DFT results

ωB97X-V predicts that gaseous Ni(CH3N(CH2)CH2CH(CH3)O)(dmap) (dmap: 1-dimethylamino-2-propoxide) (remark: spin-contaminated) has a dipole moment μ of 2.62 D.

rev-vdW-DF2 gives gaseous Pd(C8H8NO)2 (C8H8NO has SMILES CC([O-])=Cc1ccccn1) (from the crystal with space group P21/c, 2 formula units per primitive cell) a dipole moment μ of 0.11 D, a lowest vibrational frequency in the harmonic approximation of 23 cm^-1, an average palladium–oxygen bond length of 1.994 Å and an average palladium–nitrogen bond length of 2.053 Å.

ωB97X-D3(BJ) predicts that gaseous Hf(SiCl2F)F3 has a dipole moment μ of 0.72 D.

scalar-relativistic r²SCAN predicts that an isolated pair of neutral He and Hg atoms (lowest electronic state found, positive if the Hg end is positive) has an electric dipole moment at an internuclear distance of 1.4 Å of -3.23 D, an electric dipole moment at an internuclear distance of 1.5 Å of -2.84 D, an electric dipole moment at an internuclear distance of 1.6 Å of -2.47 D, an electric dipole moment at an internuclear distance of 1.8 Å of -1.81 D, an electric dipole moment at an internuclear distance of 2 Å of -1.28 D and an electric dipole moment at an internuclear distance of 2.2 Å of -0.89 D.

scalar-relativistic r²SCAN predicts that a two-atom system of uncharged Os and Au in free space (lowest electronic state located, positive if the negative end points away from Au) has an electric dipole moment at an internuclear distance of 1 Å of -1.01 D, an electric dipole moment at an internuclear distance of 1.1 Å of -1.14 D, an electric dipole moment at an internuclear distance of 1.2 Å of -1.51 D, an electric dipole moment at an internuclear distance of 1.3 Å of 0.38 D, an electric dipole moment at an internuclear distance of 1.4 Å of 0.29 D and an electric dipole moment at an internuclear distance of 1.5 Å of -0.83 D.

scalar-relativistic r²SCAN predicts that an isolated pair of neutral He and W atoms (lowest electronic state found, positive if the W end is positive) has an electric dipole moment at an internuclear distance of 1.4 Å of -0.92 D, an electric dipole moment at an internuclear distance of 1.5 Å of -1.33 D, an electric dipole moment at an internuclear distance of 1.6 Å of -2.58 D, an electric dipole moment at an internuclear distance of 1.8 Å of -2.11 D, an electric dipole moment at an internuclear distance of 2 Å of -1.63 D and an electric dipole moment at an internuclear distance of 2.2 Å of -1.21 D.

scalar-relativistic r²SCAN gives an isolated pair of neutral Co and Xe atoms (lowest electronic state found, positive if the Xe end is positive) an electric dipole moment at an internuclear distance of 1.3 Å of -0.87 D, an electric dipole moment at an internuclear distance of 1.4 Å of -1.40 D, an electric dipole moment at an internuclear distance of 1.5 Å of -1.40 D, an electric dipole moment at an internuclear distance of 1.6 Å of -1.24 D, an electric dipole moment at an internuclear distance of 1.8 Å of -0.53 D and an electric dipole moment at an internuclear distance of 2 Å of 1.13 D.

ωB97M-V without VV10//ωB97X-D3(BJ) predicts that gaseous SiF4(NMe3) (name: tetrafluoro(trimethylamine)silicon) has a μ of 6.11 D.

PBE0-D3(BJ) gives gaseous LaCl2(NEt2) an electric dipole moment of 4.48 D, a HOMO eigenvalue of -6.64 eV, a theoretical E_LUMO − E_HOMO of 4.74 eV, a zero-point energy (ZPE) of 365.6 kJ/mol, a standard molar entropy S°_m(298 K) of 485 J/(mol K) and a harmonic frequency of the strongest IR band of 306 cm^-1.

ωB97X-D3(BJ) predicts that gaseous WO(OH)2Cl2 has a dipole moment μ of 2.54 D.

scalar-relativistic r²SCAN predicts that a two-atom system of uncharged P and Pb in free space (lowest electronic state located, positive if the negative end points away from Pb) has an electric dipole moment at an internuclear distance of 2.2 Å of 2.62 D.

scalar-relativistic r²SCAN predicts that a two-atom system of uncharged Br and Re in free space (lowest electronic state located, positive if the negative end points away from Re) has an electric dipole moment at an internuclear distance of 0.35 Å of -1.41 D, an electric dipole moment at an internuclear distance of 0.4 Å of 0.43 D, an electric dipole moment at an internuclear distance of 0.45 Å of 0.16 D, an electric dipole moment at an internuclear distance of 0.5 Å of -3.87 D, an electric dipole moment at an internuclear distance of 0.6 Å of -3.68 D and an electric dipole moment at an internuclear distance of 0.7 Å of -3.07 D.

scalar-relativistic r²SCAN predicts that an isolated pair of neutral Be and Sc atoms (lowest electronic state found, positive if the Sc end is positive) has an electric dipole moment at an internuclear distance of 0.07 Å of 1.81 D, an electric dipole moment at an internuclear distance of 0.1 Å of 1.99 D, an electric dipole moment at an internuclear distance of 0.125 Å of 1.28 D, an electric dipole moment at an internuclear distance of 0.15 Å of 1.05 D, an electric dipole moment at an internuclear distance of 0.2 Å of 0.73 D and an electric dipole moment at an internuclear distance of 0.25 Å of 0.58 D.

PBE0-D3(BJ) predicts that gaseous AlH2F has an electric dipole moment of 1.42 D, a HOMO eigenvalue of -8.81 eV, a theoretical E_LUMO − E_HOMO of 7.37 eV, a zero-point energy (ZPE) of 40.1 kJ/mol, a standard molar entropy S°_m(298 K) of 241 J/(mol K) and a harmonic frequency of the strongest IR band of 623 cm^-1.

PBE0-D3(BJ) gives gaseous Ir(Me-amd)3 (Me-amd: N,N'-dimethylacetamidinato) an electric dipole moment of 0.21 D, a HOMO eigenvalue of -4.23 eV, a theoretical E_LUMO − E_HOMO of 3.97 eV, a zero-point energy (ZPE) of 1034.3 kJ/mol, a standard molar entropy S°_m(298 K) of 759 J/(mol K) and a harmonic frequency of the strongest IR band of 2996 cm^-1.

ωB97X-D3(BJ) gives gaseous CoH(SiHCl2)Cp(CO) a dipole moment μ of 4.25 D.

PBE0-D3(BJ) predicts that gaseous MoCl3 has a dipole moment μ of 0.00 D, an energy of the highest occupied molecular orbital (HOMO) of -7.32 eV, a theoretical frontier orbital energy gap of 3.84 eV, a zero-point energy (ZPE) of 9.2 kJ/mol and a S° at 298 K of 345 J/(mol K).

scalar-relativistic r²SCAN gives a two-atom system of uncharged Zn and Mo in free space (lowest electronic state located, positive if the negative end points away from Mo) an electric dipole moment at an internuclear distance of 0.3 Å of -0.98 D, an electric dipole moment at an internuclear distance of 0.35 Å of 2.66 D, an electric dipole moment at an internuclear distance of 0.4 Å of 4.92 D, an electric dipole moment at an internuclear distance of 0.45 Å of 4.47 D, an electric dipole moment at an internuclear distance of 0.5 Å of 3.63 D and an electric dipole moment at an internuclear distance of 0.6 Å of 3.51 D.

ωB97M-V without VV10//ωB97X-D3(BJ) predicts that gaseous Al(tBu)2 (name: bis(tert-butyl)aluminium) has a μ of 0.30 D.

scalar-relativistic r²SCAN gives a two-atom system of uncharged Sc and Ni in free space (lowest electronic state located, positive if the negative end points away from Ni) an electric dipole moment at an internuclear distance of 1.1 Å of -4.56 D, an electric dipole moment at an internuclear distance of 1.2 Å of -4.42 D, an electric dipole moment at an internuclear distance of 1.3 Å of -4.22 D, an electric dipole moment at an internuclear distance of 1.4 Å of -0.84 D, an electric dipole moment at an internuclear distance of 1.5 Å of -0.93 D and an electric dipole moment at an internuclear distance of 1.6 Å of -1.00 D.

ωB97M-V without VV10//ωB97X-D3(BJ) gives gaseous Ge(tBu)Cl3 (name: (tert-butyl)trichlorogermane) a μ of 3.23 D.

ωB97X-D3(BJ) predicts that gaseous WO(NH2NH)F3 has a dipole moment μ of 6.48 D.

PBE0-D3(BJ) predicts that gaseous YCl3(OMe2) has an electric dipole moment of 6.02 D, a HOMO eigenvalue of -8.54 eV, a theoretical E_LUMO − E_HOMO of 7.63 eV, a zero-point energy (ZPE) of 223.0 kJ/mol, a standard molar entropy S°_m(298 K) of 466 J/(mol K) and a harmonic frequency of the strongest IR band of 363 cm^-1.

PBE0-D3(BJ) predicts that gaseous SiF3(OPh) has an electric dipole moment of 2.08 D, a HOMO eigenvalue of -7.23 eV, a theoretical E_LUMO − E_HOMO of 6.56 eV, a zero-point energy (ZPE) of 276.9 kJ/mol, a standard molar entropy S°_m(298 K) of 414 J/(mol K) and a harmonic frequency of the strongest IR band of 1308 cm^-1.